Computed values

| crystal | symmetry | theory | remark | mixing energy relative to CdZn4O5 and CdMg4O5 in the I-4 structure [meV per atom] |
|---|---|---|---|---|
| CdMgZn3O5 | No. 1 | DFT (LDA) | doubtful: it includes the strain energy of another functional's geometry | -4.041 |